First-principles data

r²SCAN predicts that an interstitial Be in p-OSG (SiCOH), CH3/Si = 2/3 (charge q = +2, E_F − E_VBM = E_g/2, mean of the per-cell minimum-energy sites) (remark: not checked against measurements; the glass is a bond-switching model) has an incorporation energy with respect to bulk Be of 2.06 eV and a solution energy with a gas-phase Be atom as reference of -1.74 eV. r²SCAN predicts that antipolar orthorhombic (Pbca) Hf0.5Zr0.5O2 doped with 3.12 cat.% Sr, charge-compensated by oxygen vacancies on 1.56% of the O sites (epitaxially strained to the (001) plane of the polar phase at -3% biaxial strain, in its own lowest-energy orientation, single Zr16Hf15SrO63 SQS) (remark: not checked against measurements) has a computed band-gap energy (counting any defect levels) of 4.5 eV. GGA-PBEsol gives perovskite-phase CaTiO3 with Bi occupying 2 of the Ca sites and Sc occupying 2 of the Ti sites in 8 formula units (single SQS, zero stress, space group P1, pseudocubic axes with a ≤ b ≤ c) (remark: not checked against measurements; the perovskite cell's tilts and polarity may come from its cation order) an average inter-octahedral bond angle at the shared anions of 151.7 degrees and a max. cell-angle deviation from 90° of 1.2 degrees. harmonic transition-state theory on RPBE//rev-vdW-DF2 gives the elementary step *NH3 → *NH2 + *H on Ir(211) in the presence of 1.6 adsorbed MeCp per nm² (lateral cell area: 1.82 nm²) a lg(k_fwd/s⁻¹) at 200 °C of 5.1, a lg(k_fwd/s⁻¹) at 300 °C of 6.5, a lg(k_fwd/s⁻¹) at 400 °C of 7.5 and a log10 of the reverse rate constant in s⁻¹ at 300 °C, per site at unit coverages of 0.4. GGA-PBEsol gives wurtzite AlN with Mg on 16.7% of the cation sites and Hf on 16.7% of the cation sites ((0001) film at -2% biaxial strain, one quasi-random Al32Mg8Hf8N48 cell, lowest unconstrained path found for polarization reversal in 48 formula units) (remark: not checked against measurements) a ferroelectric switching energy barrier of 67.0 meV per formula unit. rev-vdW-DF2 gives Mo(C6H6)2 adsorbed on C6H6-precovered Mo(321) with 1.2 C6H6 per nm² (lateral cell area: 1.67 nm²) (remark: this method missed its lab check on clean surfaces; an adsorbate's ring lies on the surface, and has nearly left its metal) a binding energy to the surface (negative if bound) of -4.52 eV and an E_ads − E_ads(clean surface), positive if weaker of 0.78 eV. r2SCAN+rVV10 gives the etch step *YF3 + HF(g) → *YF3-F + H (on 1 O), where F is shared with Y (HF splitting its H-F bond) on fluorinated bixbyite Y2O3(111), with 9.3 F per nm² (1.94 nm² cell) (remark: the surface has many forms, and lower ones may exist) a ZPE correction to the activation energy from the adsorbed state of 0.01 eV, a change in zero-point energy from the separated reactants to the transition state of 0.07 eV, a ZPE(adsorbed reactant state) − ZPE(separated reactants) of 0.06 eV and a zero-point energy correction to the reaction energy relative to the separated reactants of 0.11 eV. r2SCAN ΔSCF on r2SCAN+rVV10 geometries predicts that a C atom (bonded to 2 H and 2 C; C-C 1.51 to 1.52 Å) of intact adsorbed BuNH2 on clean W(110) (adsorption density 0.88 nm⁻²) (remark: not checked against measurements) has a core-level C 1s binding-energy shift (relative to C bonded to 2 H and 2 C in gaseous BuNH2, 1.52 and 1.53 Å from its heavy neighbours, after adding the adsorbate-free surface's work function) of -0.57 eV, an initial-state part of the C 1s shift (relative to C bonded to 2 H and 2 C in gaseous BuNH2, 1.52 and 1.53 Å from its heavy neighbours, after adding the adsorbate-free surface's work function) of 1.80 eV and a final-state (screening) part of the C 1s shift (relative to C bonded to 2 H and 2 C in gaseous BuNH2, 1.52 and 1.53 Å from its heavy neighbours, after adding the adsorbate-free surface's work function) of -2.37 eV. DD-PBE0 on HSE06 geometries predicts that a substitutional calcium impurity at the aluminum site neighboring a substitutional zirconium impurity at the aluminum site in alpha-Al2O3 (space group R-3c) (charge -1, spin 1/2, about C3 symmetry, nucleus: Al with 6 O at 1.81 to 2.00 Å, 2.89 Å from the atom with the most spin, mean of 3 alike) has a quadrupole coupling constant C_Q(²⁷Al) of 4.70 MHz and an atomic spin population (Voronoi partitioning) of 0.002 electrons. HISS predicts that O-vacancy defect in a-In-Ga-Zn-O of metal composition In:Ga:Zn = 2:1:3 (atomic) (site average) (remark: a learned potential made the glass; not checked against measurements; leaves out sites that trap nothing, so probably too deep for the whole film; some of its traps are shallow in r2SCAN, and may ionise in a larger cell) has a (2+/0) level's depth below the conduction band minimum of -0.02 eV. r²SCAN predicts that P42/nmc tetragonal Hf0.5Zr0.5O2, Tm on 18.8% of cation sites, compensating O vacancies on 4.69% of O sites (no applied stress, one SQS realization with cell contents Hf13Zr13Tm6O61) (remark: the same calculation in r2SCAN+rVV10 missed its lab check; the polar phase is strongly distorted; nearer to cubic than to tetragonal) has an energy above the polar orthorhombic phase (Pca2_1) of -42.4 meV per formula unit. binary-encounter-Bethe (BEB) theory on G0W0 levels//ωB97X-D3(BJ) predicts that gaseous Co(allyl)(CO)2 (name: (allyl)dicarbonylcobalt) (remark: not checked against measurements) has a maximum total electron ionization cross section σ_max of 18.5 Å² and an electron energy at which the ionization cross section peaks of 88 eV. HISS gives interstitial C near the interface of SiO2 on 4H-SiC(11-20) (0.7 Å into the amorphous SiO2 from interface 2, bonded to 1 C + 1 O at charge +2, bonded to 1 C + 1 O + 1 Si at charge -2, Fermi level at the VBM of 4H-SiC, against graphite) (remark: one site in one model; not checked against measurements) a defect formation energy in charge state +2 of -1.03 eV, a defect formation energy in charge state +1 of 1.00 eV, a defect formation energy in charge state 0 of 1.52 eV, a defect formation energy in charge state -1 of 4.94 eV and a defect formation energy in charge state -2 of 9.74 eV. TASK on r2SCAN geometries gives AlAs (F-43m) with Ge on 3.12% of the As sites (6.8×10²⁰ cm⁻³) (periodic array of neutral dopants, at the undoped r2SCAN lattice, no spin-orbit coupling) (remark: the same calculation in HSE06 missed its lab check; the mass is rough, as the band is strongly mixed) an optical effective mass of the valence-band holes of 0.558 m_e and an unscreened plasma frequency of 1.30 eV. r²SCAN predicts that Si-doped GaAlAs2 (P-4m2, 1.56% of As sites substituted, 3.4×10²⁰ cm⁻³) (long-range-ordered alloy, regularly spaced neutral dopants, constrained to the pristine r2SCAN cell, no SO coupling) (remark: not checked against measurements) has a distance of E_F below the VB edge of 0.117 eV and a depth of the Fermi level below the CBM of 1.510 eV. PBEsol on rescaled r2SCAN geometries gives a free-standing 1.2 nm thick (11-20) film of Ni2Al3 (space group P-3m1) (6 atomic layers) (remark: not checked against measurements) an E − E_bulk per atom at 0 K of 0.264 eV/atom and an excess energy normalized by the nominal surface area at 0 K of 1.88 J/m².